According to ωB97X-D3(BJ), an intermediate of the gas-phase oxidative addition Ir(acac) + CH4 → IrH(acac)(CH3) (singlet, with both the old and the new bonds; acac: acetylacetonate) has a S_rel (298 K, 1 bar, separated reactants as zero) of -122.6 J/(mol K) and a sum of Hirshfeld charges on the atoms of the first reactant of -0.07 e. At the ωB97X-D3(BJ) level, the product-complex minimum on the gas-phase potential energy surface for the protolysis Si(NH2)(OCH3)3 + NH3 → Si(NH2)2(OCH3)2 + CH3OH (S = 0) shows a S_rel (298 K, 1 bar, separated reactants as zero) of -138.6 J/(mol K) and a sum of Hirshfeld charges on the atoms of the first reactant of -0.08 e. At the ωB97X-D3(BJ) level, an intermediate of the gas-phase protolysis Co(EtCp)2 + HCl → Co(EtCp)Cl + EtCpH (doublet, whose only reacting bonds are the old Co-C and the new H-C; EtCpH: 1-ethylcyclopentadiene) shows a S_rel (298 K, 1 bar, separated reactants as zero) of -137.8 J/(mol K), a sum of Hirshfeld charges on the atoms of the first reactant of 0.52 e and a summed atomic spin populations Σρ_spin of the reactant 1 fragment of 0.97. At the ωB97X-D3(BJ) level, the product-side complex on the gas-phase silylation pathway from HfF4 + SiHCl3 to Hf(SiCl3)F3 + HF (S = 0) shows a S_rel (298 K, 1 bar, separated reactants as zero) of -139.6 J/(mol K) and a sum of Hirshfeld charges on the atoms of the first reactant of -0.06 e. At the ωB97X-D3(BJ) level, the product complex of the gas-phase protolysis Rh(acac)(cod) + (CH3)3CNH2 → Rh((CH3)3CNH)(cod) + Hacac (singlet; Hacac: acetylacetone (enol), acac: acetylacetonate, cod: 1,5-cyclooctadiene) shows a S_rel (298 K, 1 bar, separated reactants as zero) of -181.3 J/(mol K) and a sum of Hirshfeld charges on the atoms of the first reactant of 0.15 e. At the ωB97X-D3(BJ) level, the reactant-side complex (gas-phase ligand exchange, RuO(CH3)2F2 + Al(CH3)3 → RuO(CH3)3F + Al(CH3)2F) (S = 0) shows a S_rel (298 K, 1 bar, separated reactants as zero) of -172.9 J/(mol K) and a sum of Hirshfeld charges on the atoms of the first reactant of 0.30 e. At the ωB97X-D3(BJ) level, the reactant complex of the gas-phase oxidative addition Ir(EtCp)(CO) + CH3CH2I → Ir(C2H5)(EtCp)I(CO) (in the S = 1 spin state) shows a S_rel (298 K, 1 bar, separated reactants as zero) of -165.8 J/(mol K), a sum of Hirshfeld charges on the atoms of the first reactant of -0.11 e and a summed atomic spin populations Σρ_spin of the reactant 1 fragment of 1.76. According to ωB97X-D3(BJ), the product complex of the gas-phase protolysis MoHCp(CO)3 + CH3OH → MoH(CH3O)(CO)3 + CpH (S = 0) has a S_rel (298 K, 1 bar, separated reactants as zero) of -166.8 J/(mol K) and a sum of Hirshfeld charges on the atoms of the first reactant of 0.30 e. At the ωB97X-D3(BJ) level, the reactant-side complex (gas-phase ligand exchange, Sc(C2H5)Br2 + Zn(C2H5)2 → Sc(C2H5)2Br + Zn(C2H5)Br) (S = 0) shows a S_rel (298 K, 1 bar, separated reactants as zero) of -210.9 J/(mol K), a Sc–Zn bond length (additional bond between the reactants) of 2.61 Å, an order of the additional scandium-zinc bond between the two reacting species from Mayer analysis of 0.16, a Sc–C bond length (additional bond between the reactants) of 2.61 Å, an order of the additional scandium-carbon bond between the two reacting species from Mayer analysis of 0.20 and a Sc–H bond length (additional bond between the reactants) of 2.24 Å. At the ωB97X-D3(BJ) level, the pre-reaction complex of the gas-phase protolysis Ti(NH2)3Cl + NH3 → Ti(NH2)4 + HCl (S = 0) shows a S_rel (298 K, 1 bar, separated reactants as zero) of -137.3 J/(mol K) and a sum of Hirshfeld charges on the atoms of the first reactant of -0.23 e. At the ωB97X-D3(BJ) level, the product complex of the gas-phase protolysis Ni(CH2CHCH2)Cp + CH3SH → Ni(CH2CHCH2)(CH3S) + CpH (singlet) shows a S_rel (298 K, 1 bar, separated reactants as zero) of -164.0 J/(mol K) and a sum of Hirshfeld charges on the atoms of the first reactant of 0.19 e. At the ωB97X-D3(BJ) level, the reactant complex of the gas-phase ligand exchange WH2(O)F2 + BH3 → WH3(O)F + BH2F (singlet) shows a S_rel (298 K, 1 bar, separated reactants as zero) of -158.1 J/(mol K), a W–B bond length (additional bond between the reactants) of 2.24 Å, an order of the additional tungsten-boron bond between the two reacting species from Mayer analysis of 0.50, a W–H bond length (additional bond between the reactants) of 2.10 Å, an order of the additional tungsten-hydrogen bond between the two reacting species from Mayer analysis of 0.23 and a H–B bond length (additional bond between the reactants) of 1.25 Å. At the ωB97X-D3(BJ) level, the reactant complex of the gas-phase ligand exchange CuI + BCl3 → CuCl + BCl2I (singlet) shows a S_rel (298 K, 1 bar, separated reactants as zero) of -128.7 J/(mol K) and a sum of Hirshfeld charges on the atoms of the first reactant of -0.21 e. According to ωB97X-D3(BJ), the prereactive complex in the gas-phase abstraction reaction of Ta(CH3)3Cl2 with CF3 forming Ta(CH2)(CH3)2Cl2 and CHF3 (doublet state) has a S_rel (298 K, 1 bar, separated reactants as zero) of -142.0 J/(mol K), a sum of Hirshfeld charges on the atoms of the first reactant of -0.06 e and a summed atomic spin populations Σρ_spin of the reactant 1 fragment of 0.07. At the ωB97X-D3(BJ) level, the reactant complex of the gas-phase protolysis MoO2(acac)2 + H2O2 → MoO2(acac)(OOH) + Hacac (singlet; Hacac: acetylacetone (enol), acac: acetylacetonate) shows a S_rel (298 K, 1 bar, separated reactants as zero) of -160.6 J/(mol K) and a sum of Hirshfeld charges on the atoms of the first reactant of 0.10 e. At the ωB97X-D3(BJ) level, the reactant complex of the gas-phase protolysis ZrCl4 + CH3C(O)OH → Zr(CH3C(O)O)Cl3 + HCl (singlet) shows a S_rel (298 K, 1 bar, separated reactants as zero) of -155.0 J/(mol K) and a sum of Hirshfeld charges on the atoms of the first reactant of -0.21 e. At the ωB97X-D3(BJ) level, an intermediate of the gas-phase oxidative addition Rh(hfac)(CO) + CH4 → RhH(hfac)(CH3)(CO) (singlet, with both the old and the new bonds; hfac: hexafluoroacetylacetonate) shows a S_rel (298 K, 1 bar, separated reactants as zero) of -131.8 J/(mol K) and a sum of Hirshfeld charges on the atoms of the first reactant of -0.09 e. At the ωB97X-D3(BJ) level, the entrance-channel complex of the gas-phase Ti(CH3)Cl3 + H → Ti(CH2)Cl3 + H2 abstraction (doublet state) shows a S_rel (298 K, 1 bar, separated reactants as zero) of -56.3 J/(mol K), a sum of Hirshfeld charges on the atoms of the first reactant of -0.02 e and a summed atomic spin populations Σρ_spin of the reactant 1 fragment of 0.03. At the ωB97X-D3(BJ) level, the pre-reaction complex of the gas-phase protolysis WO2(CH3O)Cl + CH3OH → WO2(CH3O)2 + HCl (S = 0) shows a S_rel (298 K, 1 bar, separated reactants as zero) of -174.7 J/(mol K) and a sum of Hirshfeld charges on the atoms of the first reactant of -0.24 e. According to ωB97X-D3(BJ), the product complex of the gas-phase ligand exchange PtH(CH3)(cod) + AlH3 → PtH2(cod) + AlH2(CH3) (singlet; cod: 1,5-cyclooctadiene) has a S_rel (298 K, 1 bar, separated reactants as zero) of -159.6 J/(mol K), a Pt–Al bond length (additional bond between the reactants) of 2.49 Å, an order of the additional platinum-aluminum bond between the two reacting species from Mayer analysis of 0.47, a Pt–H bond length (additional bond between the reactants) of 1.75 Å, an order of the additional platinum-hydrogen bond between the two reacting species from Mayer analysis of 0.50 and a sum of Hirshfeld charges on the atoms of the first reactant of 0.06 e. At the ωB97X-D3(BJ) level, the reactant complex of the gas-phase abstraction Co(tmeda)Cl2 + NH2 → Co(CH3N(CH3)CH2CHN(CH3)CH3)Cl2 + NH3 (triplet; tmeda: tetramethylethylenediamine) (remark: spin-contaminated) shows a S_rel (298 K, 1 bar, separated reactants as zero) of -180.1 J/(mol K), a Co–N bond length (additional bond between the reactants) of 1.81 Å, an order of the additional cobalt-nitrogen bond between the two reacting species from Mayer analysis of 1.08, a sum of Hirshfeld charges on the atoms of the first reactant of 0.13 e and a summed atomic spin populations Σρ_spin of the reactant 1 fragment of 1.80. According to ωB97X-D3(BJ), the pre-reactive complex for the silylation reaction NiCl2 + Si2Cl6 → Ni(SiCl3)Cl + SiCl4 in the gas phase (in the S = 1 spin state) has a S_rel (298 K, 1 bar, separated reactants as zero) of -158.4 J/(mol K), a Ni–Cl bond length (additional bond between the reactants) of 2.43 Å, an order of the additional nickel-chlorine bond between the two reacting species from Mayer analysis of 0.37, a sum of Hirshfeld charges on the atoms of the first reactant of -0.28 e and a summed atomic spin populations Σρ_spin of the reactant 1 fragment of 1.89.